Calculations on NaZn$_{2}$BO$_{3}$F$_{2}$ [R$\bar{3}$c, no. 167] (at 5 GPa) with PBEsol+D3 (remark: doubtful: it includes the strain energy of another functional's geometry) yield an enthalpy difference with respect to the R32 structure of 0.370 meV atom⁻¹.